DFT results

an antiparallel bilayer of SnS2 on ZrS2 sliding from AbC AcB to AbC BaC stacking, sites lettered from the bottom, anions in capitals, strained to a common lattice by rev-vdW-DF2 (remark: not checked against measurements) => peak shear stress τ_max, sliding from the AbC AcB stacking 397 MPa
rhombohedral BaO3Ti, Br_O defect by DD-RSH-CAM (remark: this method missed its lab check on levels) => emission bandwidth at 300 K for hole capture by a center of charge 0 0.79 eV
monolayer PtS2 on a polar monolayer of α-In2Se3-type Al2Te3, 2×2 on √3×√3 cells, rotated by 30°, the polar layer strained to fit, the polar layer's dipole away from PtS2, which lies on its sixfold side by optB86b-vdW (remark: not checked against measurements; sensitive to the choice of valence shells) => interlayer E_bind 17.49 meV/Å^2, d_int (distance between the layers' facing atomic planes) 3.430 Å
Sn-O bond-breaking step in the wet etch of SnF3-OSi(OH)3 (cluster model of Sn silicate) by aqueous HF with H3O⁺, 1 M preassembled etchant plus 3 more explicit water molecules, initial binding of the incoming ligand at the metal, not the lowest channel identified by LC-ωPBE-D3(BJ)/SMD//B3LYP-D4 (remark: this method missed its lab check; the metal has fewer neighbors than in many solids, so may react far more easily than its film; the metal may hold too few waters; ωB97M-V's barriers on metals are below measured ones; forms with a further bridge, which can be much lower, were left out) => Gibbs free energy of activation ΔG‡ at 25 °C for the greatest climb from the reactants or any previously reached minimum 46.7 kJ mol⁻¹
the aqueous cleavage of the Si-Si bond of SiF3-SiH2SiH3 (a cluster model of silicon) by water, 3 further explicit waters, in pure water, associative path by PBE0-D3(BJ)/SMD//B3LYP-D4 (remark: this method missed its lab check) => Gibbs free energy of the reactant complex relative to the separated reactants at 25 °C 23.1 kJ mol⁻¹, free energy of TS1 (Si–O formation with H transfer) relative to the isolated reactants at 25 °C 51.1 kJ mol⁻¹, Gibbs free energy change for forming the intermediate adduct from the separated reactants at 25 °C 5.8 kJ mol⁻¹, ΔG‡ of TS2 for Si–Si scission with 3 H transfers at 25 °C, measured from the separated reactants 83.6 kJ mol⁻¹, G(product complex) − G(separated reactants) at 25 °C -71.3 kJ mol⁻¹
the reaction RhF6* → RhF5* + F* on Si-terminated MnP-type RhSi(011) (axes b < a < c) precovered with 10.1 F per nm², 1.58 nm² cell by harmonic transition-state theory on r2SCAN+rVV10//rev-vdW-DF2 (remark: the same calculation in rev-vdW-DF2 missed its lab check on clean surfaces' barriers; the surface itself rearranges; it may split as it lands; the layer has a lower arrangement that the search missed; the saddle has no imaginary mode on a rigid slab; a structure isn't fully relaxed; the layer rearranges into a higher form than its reference, and a lower one may exist; may include a further rebuilding of the surface; may be too fast, as any rise to the separated fragments isn't counted) => log10(k_1/s⁻¹), forward step, T = 200 °C 12.8, log10(k_1/s⁻¹), forward step, T = 300 °C 12.9, log10(k_1/s⁻¹), forward step, T = 400 °C 13.0
unmodified ZrO2(001) in the monoclinic phase, ordered monolayer of the thiol C8H18S (R-SH → RS* + H*, R = octyl, H* on a surface anion), 3.73 molecules/nm², 1 per cell by rev-vdW-DF2 (remark: this kind of calculation missed its lab check; such changes were mostly too negative; the surface may rebuild to a lower form) => surface-dipole contribution to the work function change on coating (vacuum-level step, no band bending) -1.07 eV
hexagonal 4H-SiC(0001) with one OH per top-layer Si, ordered monolayer of the silanetriol C4H12O3Si (O-H* + R-Si(OH)3 → O-Si(OH)2R* + H2O, R = butyl), 4.88 molecules/nm², 2 per cell by rev-vdW-DF2 (remark: not checked against measurements; on the hexagonally stacked one of this polytype's two terraces; the silanes aren't cross-linked) => energy change per molecule on reaction of the gas with the uncoated surface (negative if energy is released) -0.11 eV, reaction energy per unit area relative to the uncoated surface and gas-phase molecules (negative = favorable) -0.5 eV/nm²
GaAlSb2 in P-4m2, Co on Ga's site, an ordered alloy, with the pure elements as reservoirs by rev-vdW-DF2 with HSE06 band edges (remark: not checked against measurements) => formation energy ΔE_f with the Fermi level at the center of the bandgap 1.62 eV, stable charge state q at midgap E_F -1 e
β-N4Si3, (V_N–P_Si) defect complex, 3-fold Si-coordinated N site, mean distance 1.74 Å, total magnetic moment 0 μB for q = 0 and 1 μB for q = -1 by HISS (remark: one charge is never the lowest (negative U); this method missed its lab check) => (0/−1) charge transition level above the VBM 4.95 eV, (0/−1) charge transition level below the CBM 1.67 eV
a-InGaO (In:Ga = 2:1), In atom (neighbours O at 2.11, 2.13, 2.15, 2.24, 2.25 and 2.39 Å; nearest metal In at 3.35 Å; 3.11 Å from the defect) at interstitial H (charge +1; as a hydroxyl; nearest metals Ga at 2.4 Å, In at 2.6 Å, Ga at 2.9 Å, In at 2.9 Å and In at 3.1 Å) by LAK ΔSCF on r2SCAN geometries (remark: not checked against measurements; a learned potential made the glass; without the cell's charged background, about 0.2 eV higher per unit of positive charge) => In 3d chemical shift in binding energy, referenced to the average of all In sites in the defect-free film 0.38 eV
MgSe2Zn in P-4m2, magnesium-site vanadium, ordered alloy by hybrid DFT (HSE06) (remark: this method missed its lab check on levels) => zero-phonon line (ZPL) for hole capture at q = 0 1.60 eV, Franck–Condon shift for hole capture at charge 0 0.45 eV, average vibrational quantum for hole capture by a center of charge 0 24 meV, lower-bound estimate of the Huang–Rhys parameter S for hole trapping in charge state 0 18.5, classical NMP hole-capture barrier (initial charge state 0) 0.73 eV, PL band maximum ħω_max for radiative capture of a VBM hole in charge state 0 1.15 eV
borophosphosilicate glass with three B and two P to 14 Si (modelled as Si28B6P4O75), reaction Si-O + HBr → Si-Br + H-O of one molecule with one Si-O bond, at one 1.61 Å bond picked as typical, with the attacked Si bonded to 4 O, and the leaving O to 2 Si at an angle of 150° to the bond by r2SCAN on r2SCAN+rVV10 geometries (remark: not checked against measurements; the glass is a bond-switching model) => pre-reactive complex energy relative to the separated reactants (free molecule and empty glass) -0.05 eV
Si(100)-(2×1), with one H on each dimer atom, reaction Si-H* + Cu(hfac)2 → Si-Cu(hfac)* + Hhfac (ligand exchange on a hydrogen-ended surface), 1.18 nm² cell by transition-state theory on HSE06-D3(BJ)//r2SCAN+rVV10 (remark: not checked against measurements; crowded by its periodic images) => log k (base 10, s⁻¹) referenced to the adsorbed state, T = 100 °C -4.2, log k (base 10, s⁻¹) referenced to the adsorbed state, T = 200 °C -0.5, log k (base 10, s⁻¹) referenced to the adsorbed state, T = 300 °C 1.9, log k (base 10, s⁻¹) referenced to the adsorbed state, T = 400 °C 3.6
(101) surface of α-cristobalite SiO2 with 4.9 Q³ silanols per nm², reaction Ga-O-H* + SiMe3(NMe2) → Ga-O-SiMe3* + HNMe2 (next cycle's ligand exchange; following O-H* + GaMe3 → O-GaMe2* + CH4 and then O-GaMe2* + H2O → O-GaMe(OH)* + CH4 and then O-GaMe(OH)* + H2O → O-Ga(OH)2* + CH4; the grafted Ga is bonded to one O and one OH of the surface), 1.63 nm² supercell by transition-state theory on HSE06-D3(BJ)//r2SCAN+rVV10 (remark: r2SCAN+rVV10 missed its lab check on barriers; a higher saddle may lie on the way; the barrier may be largely the molecule's release from another site; the starting surface has a lower form) => decadic logarithm of the unimolecular rate constant (s⁻¹) for reaction of the adsorbed complex at 100 °C -6.1, decadic logarithm of the unimolecular rate constant (s⁻¹) for reaction of the adsorbed complex at 200 °C -2.4, decadic logarithm of the unimolecular rate constant (s⁻¹) for reaction of the adsorbed complex at 300 °C 0.1, decadic logarithm of the unimolecular rate constant (s⁻¹) for reaction of the adsorbed complex at 400 °C 1.8
a 2-atom Ta cluster on bare NiAl(110), lowest flat-lying form by r2SCAN+rVV10 => minimum Ta-Ta interatomic distance in the cluster 2.52 Å, shortest interatomic distance to Ni in the surface 2.44 Å, net Bader charge of the cluster 0.28 e, m_s of the cluster (Hirshfeld, net) 0.2 μ_B, cluster–substrate binding energy excluding the relaxation of the detached cluster (positive = bound) 8.06 eV
Nb_Ge-doped rutile-type GeO2 (P42/mnm) at 4.17% Ge-site occupancy (1.5×10^21 cm^-3), periodic dopants in charge state q = 0, undoped lattice parameters from r2SCAN, w/o SOC by LAK on r2SCAN geometries (remark: not checked against measurements) => mean energy of the minority-spin Nb d level in the conduction band relative to the VBM 4.69 eV, lowest energy of the minority-spin Nb d-like level lying in the conduction band, measured from the valence-band maximum 4.42 eV, top of the minority-spin Nb d level in the conduction band above the valence band edge 4.95 eV, occupied fraction of the Nb d-derived minority-spin level inside the conduction band 0.0 %, fraction on the niobium atom of the minority-spin Nb d level in the conduction band 68 %
Rh(100) slab, initially bare, with Br surface coverage of 7.0 atoms per square nanometre, removal of one surface atom as Rh(g), 1.15 nm² surface cell by RPBE//r2SCAN+rVV10 (remark: not checked against measurements; an upper bound; its electronic state is in doubt; r2SCAN+rVV10's magnetism here may be an artefact) => lowest-energy removal cost among the sites examined, any ligands taken off the surface 4.79 eV
α-Al2O3 in R-3c, (V_O–F_O) defect complex, net spin moment: 0 μB for charge +3, 1 μB for charge +2, metastable defect configuration for charge +3 by DD-r2SCAN (remark: the pair isn't bound at some charges; such values missed their lab check) => emission linewidth at 0 K for electron capture by the +3 charge state 0.78 eV, emission bandwidth at 0 K for hole capture by a center of charge +2 0.78 eV
clean W(110), ordered monolayer of the alcohol C10H5F17O (R-OH → RO* + ½ H2, R = 1H,1H,2H,2H-perfluorodecyl), 2.36 molecules/nm², 1 per cell by optB88-vdW on rev-vdW-DF2 geometries (remark: this kind of calculation missed its lab check; such changes were mostly too negative; noisy by about 0.05 eV) => work function change upon coating -0.86 eV
amorphous HfO2 with 6.7 OH per nm², then modified (OH replaced by Br: 3.3 per nm²), recoil ejection of Hf from the surface, kick along the outward normal to the Hf atom, which has 5 Hf-O and 2 Hf-Br bonds to the surface and lies 3.55 Å below the highest atom, 1.19 nm² cell at 0 K by PBEsol on r2SCAN geometries (remark: not checked against measurements; a learned potential made the glass) => E_removal (neutral Hf to infinite separation, unrelaxed) 23.39 eV
hydrogen-terminated diamond(100) (2×1), a single H on every dimer atom, after 1.0 HF per nm² have adsorbed, 1.01 nm² surface cell by r2SCAN+rVV10 (remark: a rebuilt layer, which a real surface needn't reach; this method missed its lab check on level shifts) => E_VBM − E_vac for the upper half of the slab -4.65 eV, LUMO energy of the top half of the slab with respect to the vacuum level -0.45 eV
activated complex in the gas-phase protolytic reaction between Rh(NH2)F5 and NH3 that yields Rh(NH2)2F4 and HF, quartet state by ωB97X-D3(BJ) => imaginary-mode wavenumber (magnitude) 167 cm^-1, overall charge on the first reactant's atoms by Hirshfeld (stockholder) partitioning -0.31 e, net spin population (α − β) on the first reactant moiety 2.09
ScF3(100) surface at a six-coordinate site, reaction Sc* + F* + SiBr4(g) → ScBr* + SiFBr3(g) at a top Sc atom (originally bonded to 6 F), 1.62 nm² surface cell by ωB97M-V//r2SCAN+rVV10 (remark: not checked against measurements) => reaction energy of ligand uptake -0.62 eV